First-principles data

| Crystal | Symmetry | Case | Method | Remark | Result | measured |
|---|---|---|---|---|---|---|
| Ge2Si3Sn | P3m1, no. 156 | biaxially strained by +1% in the ordered crystal's own (0001) plane | PBEsol | - | lattice parameter a 4.066 angstrom; length of lattice vector c 9.843 angstrom | - |
| In2CTe | R3m | (11-20) surface, 4.0 Å film | PBE+D3(BJ) | - | computed electronic band gap 1.05 eV | - |
| chalcopyrite CuAlS2 | I-42d | (110) surface, 9.4 Å film | PBE+D3 | - | electron affinity 4.04 eV | - |
| Cd2S2SeSn | I4mm, no. 107 | Ag replacing Sn (AgSn), 1 out of 5 | PBEsol | - | D(E) averaged from about 0.4 eV below to about 0.4 eV above E_F 0.176 states/eV per atom | - |
| NiAs-type CuSn | - | neutral antisite Sn on the Cu sublattice (SnCu), periodic cell with 32 atoms | LDA | - | D(E) averaged from about 0.4 eV below to about 0.4 eV above E_F 0.369 states/eV per atom | - |
| ordered AlP0.8As0.2(11-20) surface | R3m, no. 160 | t_film = 3.9 Å | LDA | - | electron affinity 4.02 eV | - |
| InGaNAs | P3m1 | (11-20) surface, 5.6 Å film | PBE | - | electron affinity 4.56 eV | - |
| ordered Hf0.5Ti0.5O2 | I41/a, no. 88 | - | PET-OMat-S+D3(BJ) (machine-learned potential) | - | mean atomic volume 10.6 Å^3/atom | - |
| alpha-quartz silicon(IV) oxide(0001) surface | - | t_film = 9.1 Å | HSE06@PBE | - | ionization potential 9.76 eV | SiO2 (amorphous): ionisation energy = 9.4 eV |
| MgCd2Zn5O8 | P3m1 | - | PBEsol | - | lattice parameter a 3.300 angstrom; length of lattice vector c 21.65 angstrom | - |
| CsGaS2-mC16(001) surface | C2/c, no. 15 | t_film = 5.5 Å | PBE+D3(BJ) | - | electron affinity 2.18 eV | - |
| Ga5InN6 | Pm, no. 6 | - | PBE | - | mean atomic volume 12.4 Å^3/atom | - |
| MoS2Se2Ti | P3m1, no. 156 | As replacing S (AsS) (next to 3 Mo), 1 out of 8 | PET-MAD-S 1.6 (machine-learned potential) | doubtful: it includes the strain energy of another functional's geometry | ΔE_sub 1.46 eV | - |
| ordered Hf0.5Ti0.5Si2(010) surface | Amm2, no. 38 | t_film = 5.4 Å | PET-MAD-S 1.6 (machine-learned potential) | - | specific surface energy 2.18 J/m^2 | - |
| CuIn3Y4 | Im-3m, no. 229 | - | SevenNet-l3i5 (machine-learned potential) | - | B_0 61 GPa | - |
| NbSSe | P63mc, no. 186 | isolated sheet, 2 monolayers | PW91 | - | D(E) averaged from about 0.2 eV below to about 0.2 eV above E_F 0.907 states/eV per atom | - |
| dihafnium sulfide(10-10) surface | P63/mmc, no. 194 | t_film = 11.6 Å | PBEsol | - | average nearest-neighbor distance 2.560 angstrom; distance between the top and bottom atomic planes of the slab 10.40 angstrom; shortest interatomic distance d_min 2.502 angstrom | - |
| elemental lithium | Im-3m, no. 229 | - | PBE | - | lattice parameter a 3.438 angstrom; mass per unit volume 0.567 g cm⁻³; average nearest-neighbor distance 2.977 angstrom; shortest interatomic distance d_min 2.977 angstrom | a = 3.5 Å (bcc, 298 K), density = 0.534 g/cm³ (bc cubic, 293 K) |
| C2SiTi | P3m1, no. 156 | neutral antisite Ti on the Si sublattice (TiSi), periodic cell with 36 atoms | PBEsol | - | mean radial displacement of the defect's first coordination shell (positive outward) 0.095 angstrom; greatest distance moved by any host atom 0.168 angstrom | - |
| SnGe2SiO8 | P-1 | - | WC | - | formation energy per atom -1.92 eV atom⁻¹ | - |
| ordered Sc0.75Al0.25N(100) surface | I4/mmm, no. 139 | t_film = 11.0 Å | r2SCAN | doubtful: it includes the strain energy of another functional's geometry | specific surface energy 1.20 J/m^2 | - |
| CoNi3Pd2 | Amm2, no. 38 | - | MACE-MPA-0 (machine-learned potential) | - | formation energy per atom 0.03 eV atom⁻¹ | - |
| gallium sesquioxide | - | (100) slab, t ≈ 12 Å, outermost Ga atoms replaced with In | SCAN | - | electron affinity 4.60 eV | - |
| CoCrFeSi | F-43m, no. 216 | neutral Cr vacancy (VCr), relative to the pure elements, supercell of 32 atoms | PBE | doubtful | formation energy E_f 0.03 eV | - |
| AlHgInO4 | R3m, no. 160 | - | MACE-MPA-0 (machine-learned potential) | - | C44 18.89 GPa | - |
| ordered YRe2Si0.5Ge0.5C | Amm2, no. 38 | - | PBEsol | - | D(E) averaged from about 0.4 eV below to about 0.4 eV above E_F 0.515 states/eV per atom | - |
| Ru2TaTi | P4/mmm, no. 123 | - | PBEsol | - | lattice parameter a 3.068 angstrom; length of lattice vector c 6.286 angstrom; mass per unit volume 12.09 g cm⁻³; average nearest-neighbor distance 2.661 angstrom; shortest interatomic distance d_min 2.643 angstrom | - |
| ordered Hf0.5Zr0.5Se2 | P2/c, no. 13 | isolated sheet, 2 monolayers | rSCAN | - | ionization potential 5.95 eV | - |
| MoNbS6W | Cm, no. 8 | isolated sheet, 2 monolayers | PBEsol | - | D(E) averaged from about 0.2 eV below to about 0.2 eV above E_F 0.378 states/eV per atom | - |
| ordered Sn0.5Si0.5O2(110) surface | C2221, no. 20 | t_film = 10.2 Å | PBEsol | - | average nearest-neighbor distance 1.698 angstrom; distance between the top and bottom atomic planes of the slab 7.844 angstrom; shortest interatomic distance d_min 1.604 angstrom | - |
| PtAu3Bi2Sn2 | P3m1 | - | PBE | - | formation energy per atom -0.18 eV atom⁻¹ | - |
| wurtzite gallium(III) antimonide(11-20) surface | P63mc, no. 186 | t_film = 6.5 Å | PBEsol | - | electron affinity 4.49 eV | GaSb (cubic, F-43m): electron affinity = 4.06 eV (300 K) |